Simulation summary

SiC in P63mc, cleavage on the (01-12) plane, 4H polytype, a cut that shares one atomic plane's atoms between the two sides, with C outermost on both sides
functional: r2SCAN+rVV10 on r2SCAN geometries
remark: not checked against measurements; this cut was chosen for its relaxed work, and a flat one may break fewer bonds
peak traction (in rigid separation, estimated at r2SCAN's peak opening): 77.5 GPa

BaO3Ti in No. 99, mode I cleavage on (100), tetragonal perovskite structure, cut between atomic planes 1.99 Å apart, with Ti and O outermost on one side and Ba and O on the other
functional: r2SCAN+rVV10 on r2SCAN geometries
remark: not checked against measurements; in r2SCAN the structure is unstable, or nearly so, even before it's strained
peak traction (in rigid separation, estimated at r2SCAN's peak opening): 19.7 GPa

LiNbO3 in No. 161, mode I cleavage on (01-12), LiNbO3-type structure, cut between atomic planes 0.98 Å apart, with Li outermost on one side and O on the other
functional: r²SCAN
remark: not checked against measurements
peak traction (in rigid separation): 19.2 GPa
opening at the peak traction: 0.49 Å

ClNa in No. 225, mode I cleavage on (111), cut between atomic planes 1.62 Å apart, with Na outermost on one side and Cl on the other
functional: PBEsol on rescaled r2SCAN geometries
remark: not checked against measurements; may be of another magnetic state
peak traction (in rigid separation, estimated at r2SCAN's peak opening): 11.5 GPa